{"formula": "amorphous Ga-Zn oxide (Ga:Zn = 1:1)", "case": "Zn atom (neighbours O at 1.89, 1.97 and 2.02 Å; nearest metal Ga at 2.78 Å; 1.72 Å from the defect) at an O vacancy (charge +1; the missing O was bonded to 1 Ga and 2 Zn; nearest metals Zn at 1.7 Å, Ga at 1.9 Å, Zn at 2.1 Å, Ga at 3.1 Å and Ga at 3.4 Å)", "xc": "LAK on r2SCAN geometries", "remark": "not checked against measurements; a learned potential made the glass; the isotropic part lacks core polarization; this form is never the stable one in HSE06", "⁶⁷Zn isotropic hyperfine parameter A_iso [MHz]": 140, "smallest-magnitude principal component of the zinc-67 hyperfine interaction [MHz]": 126, "principal value of A(⁶⁷Zn) with the second-largest magnitude [MHz]": 130, "largest-magnitude principal value of the ⁶⁷Zn hyperfine tensor [MHz]": 163}
{"formula": "amorphous oxide with a metal composition of In:Ga:Zn = 1:3:6", "case": "Zn atom (neighbours O at 1.89, 1.95 and 2.00 Å; H at 1.67 Å; nearest metal Zn at 3.01 Å; 1.67 Å from the defect) at an O vacancy holding one H (charge 0; as H on metal; the missing O was bonded to 1 In, 2 Ga and 1 Zn; nearest metals Ga at 1.7 Å, Ga at 1.9 Å, Zn at 1.9 Å, In at 2.6 Å and Ga at 3.2 Å)", "xc": "r2SCAN", "remark": "not checked against measurements; a learned potential made the glass; the isotropic part lacks core polarization; this form is never the stable one in HSE06", "⁶⁷Zn isotropic hyperfine parameter A_iso [MHz]": 37.3, "smallest-magnitude principal component of the zinc-67 hyperfine interaction [MHz]": 31.6, "principal value of A(⁶⁷Zn) with the second-largest magnitude [MHz]": 35.5, "largest-magnitude principal value of the ⁶⁷Zn hyperfine tensor [MHz]": 44.7}
{"formula": "amorphous oxide with a metal composition of In:Ga:Zn = 4:1:1", "case": "metal with the most spin at interstitial H (charge 0; with a neutral H atom or a hole on O)", "xc": "r2SCAN", "remark": "a learned potential made the glass; the isotropic part lacks core polarization; such forms are almost never the stable ones; most sites ionize in HSE06", "isotropic ⁶⁷Zn hyperfine coupling (mean over 4 sites where that is Zn) [MHz]": -40.0, "isotropic ⁶⁷Zn hyperfine coupling (lowest of 4 sites where that is Zn) [MHz]": -80.0, "isotropic ⁶⁷Zn hyperfine coupling (highest of 4 sites where that is Zn) [MHz]": 22.0, "scatter (1σ) of the isotropic ⁶⁷Zn hyperfine coupling (over 4 sites where that is Zn) [MHz]": 44}
{"formula": "amorphous oxide with a metal composition of In:Ga:Zn = 2:1:3", "case": "Zn atom (neighbours O at 1.94, 1.95, 1.97 and 2.06 Å; nearest metal In at 3.06 Å; 2.56 Å from the defect) at an O vacancy holding one H (charge 0; as H on metal; the missing O was bonded to 2 In, 1 Ga and 1 Zn; nearest metals In at 1.7 Å, In at 1.8 Å, Ga at 2.5 Å, Zn at 2.6 Å and Zn at 3.2 Å)", "xc": "HSE06 on r2SCAN geometries", "remark": "not checked against measurements; a learned potential made the glass; the isotropic part lacks core polarization; this form is never the stable one in HSE06", "⁶⁷Zn isotropic hyperfine parameter A_iso [MHz]": -7.0, "smallest-magnitude principal component of the zinc-67 hyperfine interaction [MHz]": -5.9, "principal value of A(⁶⁷Zn) with the second-largest magnitude [MHz]": -7.5, "largest-magnitude principal value of the ⁶⁷Zn hyperfine tensor [MHz]": -7.6}
{"formula": "amorphous gallium zinc oxide with an atomic Ga:Zn ratio of 1:2", "case": "Zn atom (neighbours O at 1.89, 2.01, 2.07 and 2.14 Å; nearest metal Zn at 2.79 Å; 2.21 Å from the defect) at an O vacancy (charge +1; the missing O was bonded to 2 Ga and 1 Zn; nearest metals Ga at 1.7 Å, Ga at 1.7 Å, Zn at 2.2 Å, Zn at 2.7 Å and Zn at 3.6 Å)", "xc": "r2SCAN", "remark": "not checked against measurements; a learned potential made the glass; the isotropic part lacks core polarization; this form is never the stable one in HSE06", "⁶⁷Zn isotropic hyperfine parameter A_iso [MHz]": -6.3, "smallest-magnitude principal component of the zinc-67 hyperfine interaction [MHz]": -3.9, "principal value of A(⁶⁷Zn) with the second-largest magnitude [MHz]": -6.6, "largest-magnitude principal value of the ⁶⁷Zn hyperfine tensor [MHz]": -8.5}
{"formula": "amorphous gallium zinc oxide with an atomic Ga:Zn ratio of 1:5", "case": "Zn atom (neighbours O at 1.93, 1.93 and 1.99 Å; nearest metal Zn at 2.53 Å; 2.21 Å from the defect) at an O vacancy (charge +1; the missing O was bonded to 5 Zn; nearest metals Zn at 2.2 Å, Zn at 2.2 Å, Zn at 2.3 Å, Zn at 2.4 Å and Zn at 2.7 Å)", "xc": "LAK on r2SCAN geometries", "remark": "not checked against measurements; a learned potential made the glass; it may ionize in a larger cell; the isotropic part lacks core polarization; this form is never the stable one in HSE06", "⁶⁷Zn isotropic hyperfine parameter A_iso [MHz]": 131, "smallest-magnitude principal component of the zinc-67 hyperfine interaction [MHz]": 120, "principal value of A(⁶⁷Zn) with the second-largest magnitude [MHz]": 123, "largest-magnitude principal value of the ⁶⁷Zn hyperfine tensor [MHz]": 149}
{"formula": "amorphous In-Ga-Zn oxide (In:Ga:Zn = 1:3:2)", "case": "Zn atom (neighbours O at 1.93, 2.05 and 2.08 Å; nearest metal Zn at 2.82 Å; 2.65 Å from the defect) with the most spin in its sphere at an O vacancy holding one H (charge 0; as H on metal; the missing O was bonded to 2 Ga and 1 Zn; nearest metals Ga at 1.8 Å, Ga at 1.9 Å, Zn at 2.6 Å, Ga at 3.5 Å and Zn at 3.6 Å)", "xc": "r2SCAN", "remark": "not checked against measurements; a learned potential made the glass; the isotropic part lacks core polarization; this form is never the stable one in HSE06", "⁶⁷Zn isotropic hyperfine parameter A_iso [MHz]": 430, "smallest-magnitude principal component of the zinc-67 hyperfine interaction [MHz]": 419, "principal value of A(⁶⁷Zn) with the second-largest magnitude [MHz]": 421, "largest-magnitude principal value of the ⁶⁷Zn hyperfine tensor [MHz]": 449}
{"formula": "amorphous oxide with a metal composition of In:Ga:Zn = 1:4:1", "case": "Zn atom (neighbours O at 2.00, 2.01, 2.05, 2.07 and 2.30 Å; H at 1.75 Å; nearest metal Ga at 2.99 Å; 1.75 Å from the defect) at interstitial H (charge 0; as H on metal; nearest metals Zn at 1.7 Å, Ga at 2.1 Å, Ga at 2.6 Å, Ga at 2.7 Å and Ga at 3.1 Å)", "xc": "r2SCAN", "remark": "a learned potential made the glass; the isotropic part lacks core polarization; this form is never the stable one in HSE06", "⁶⁷Zn isotropic hyperfine parameter A_iso [MHz]": -7.2, "smallest-magnitude principal component of the zinc-67 hyperfine interaction [MHz]": 14.7, "principal value of A(⁶⁷Zn) with the second-largest magnitude [MHz]": -15.6, "largest-magnitude principal value of the ⁶⁷Zn hyperfine tensor [MHz]": -20.6}